Q: What does DFT-r2SCAN give for the complex formed by Cl on the C site and the C self-interstitial in 4H-silicon carbide (h configuration on the C sublattice, M(q = +1) = 0 μ_B, M(q = 0) = 1 μ_B, with the q = +1 state metastable) (remark: it has rearranged away from the named sites; such values missed their lab check)?
A: The free-to-bound emission linewidth at 0 K (hole capture in charge state 0) is 0.42 eV.